Simulation summary

## O vacancy decorated with 2 H atoms near the amorphous Al₂O₃/amorphous InGa₃Zn₂O₈ interface, distance from interface 1 into the amorphous InGa₃Zn₂O₈: 2.6 Å
HISS results
remark: one site in one model; shallow levels aren't counted; the passivant doesn't stay bonded at the defect; includes a wider rearrangement of the stack; its depth differs with its charge
stable charge state at the a-InGa₃Zn₂O₈ VBM: 4 e
defect charge state with the Fermi level at the conduction band edge of amorphous InGa₃Zn₂O₈: 2 e

## O vacancy decorated with 2 F atoms near the amorphous HfO₂/amorphous InGa₃Zn₂O₈ interface, distance from interface 2 into the amorphous HfO₂: 0.1 Å
TASK results
remark: one site in one model; shallow levels aren't counted; includes a wider rearrangement of the stack
stable charge state at the a-InGa₃Zn₂O₈ VBM: 2 e
defect charge state with the Fermi level at the conduction band edge of amorphous InGa₃Zn₂O₈: 0.00 e